{"formula": "m-ZrO2", "case": "nearest-neighbor Cl_O–Nb_Zr pair, charge -2, on the O site with 3 Zr at 2.05 to 2.16 Å, atom: Cl with 3 Zr at 2.45 to 3.27 Å, 1 Nb at 2.46 Å and 8 O at 2.67 to 3.14 Å, part of the defect", "xc": "r2SCAN", "Bader charge of Cl (ground state) [e]": -0.70}
{"formula": "monoclinic Ga2O3", "case": "nearest-neighbor Cl_O–Zn_Ga pair, charge 0, on the O site with 3 Ga at 1.84 to 1.94 Å and the Ga site with 4 O at 1.84 to 1.87 Å, atom: Cl with 2 Ga at 2.34 to 2.35 Å, 1 Zn at 2.35 Å and 5 O at 2.87 to 2.90 Å, part of the defect", "xc": "r2SCAN", "Bader charge of Cl (ground state) [e]": -0.64}
{"formula": "bare zinc-blende ZnS(110)", "case": "Cl atom (bonded to Hf; one of 2 alike) of intact adsorbed HfCl4, surface coverage 0.82 nm⁻²", "xc": "r²SCAN on r²SCAN+rVV10 geometries", "Bader charge of Cl (ground state) [e]": -0.56, "Bader charge of Cl (with the core hole, counting its charge) [e]": 0.11, "adsorbate's gain of Bader electrons with the core hole (which overstates the charge transfer)": 0.21}
{"formula": "clean MgO(100)", "case": "Cl atom (bonded to Si, and to Mg of the surface; Cl-Si 2.11 Å, Cl-surface Mg 2.75 Å) of intact adsorbed SiHCl3, surface coverage 0.71 nm⁻²", "xc": "r²SCAN on r²SCAN+rVV10 geometries", "remark": "a bond of the surface opens", "Bader charge of Cl (ground state) [e]": -0.77, "Bader charge of Cl (with the core hole, counting its charge) [e]": -0.02, "adsorbate's gain of Bader electrons with the core hole (which overstates the charge transfer)": 0.13}
{"formula": "AlN(10-10) with one NH2 on each surface Al atom and one H on each surface N atom", "case": "Cl atom (bonded to Mo; Cl-Mo 2.54 Å) of intact adsorbed MoO2Cl2, surface coverage 1.08 nm⁻²", "xc": "r²SCAN on r²SCAN+rVV10 geometries", "Bader charge of Cl (ground state) [e]": -0.67, "Bader charge of Cl (with the core hole, counting its charge) [e]": 0.03, "adsorbate's gain of Bader electrons with the core hole (which overstates the charge transfer)": 0.15}
{"formula": "β-Si3N4(10-10) with 4.5 NH2 and 4.5 NH per nm²", "case": "Cl atom (bonded to Si; one of 4 alike) of intact adsorbed SiCl4, coverage 0.76 per nm²", "xc": "r²SCAN on r²SCAN+rVV10 geometries", "Bader charge of Cl (ground state) [e]": -0.75, "Bader charge of Cl (with the core hole, counting its charge) [e]": 0.01, "adsorbate's gain of Bader electrons with the core hole (which overstates the charge transfer)": 0.12, "range of the initial-state Cl 2p3/2 shifts over the like atoms (highest less lowest) [eV]": 0.17}
{"formula": "hydroxylated wurtzite ZnO(0001) surface with 5.6 OH per nm² in bridge sites", "case": "Cl atom (bonded to 2 Zn of the surface; accepting an H bond from O) of reacted HCl (split into Cl (on Zn) and H (on O)), surface coverage 0.92 nm⁻²", "xc": "r²SCAN on r²SCAN+rVV10 geometries", "remark": "the slab has an unscreened polarization field; other products may be lower", "Bader charge of Cl (ground state) [e]": -0.71, "Bader charge of Cl (with the core hole, counting its charge) [e]": 0.01, "adsorbate's gain of Bader electrons with the core hole (which overstates the charge transfer)": 0.28}
{"formula": "amorphous SiO2 with 4.1 OH per nm²", "case": "Cl atom (in ClSb; bonded to Sb) of the adsorbed product of the step O-H* + O-SbCl2* → (O)2SbCl* + HCl (earlier: SbCl3 binds at O-H and loses Cl as HCl), coverage 0.69 per nm²", "xc": "r²SCAN on r²SCAN+rVV10 geometries", "remark": "one small patch, and a learned potential made the glass; the surface is metastable, as it has a lower form; the product may have lower forms", "Bader charge of Cl (ground state) [e]": -0.56}